[DFT-r2SCAN] InAlWO₆ (P-31c, #163), biaxially strained by +3% in the (0001) plane (remark: without LO-TO splitting): top zone-centre optical mode = 798 cm⁻¹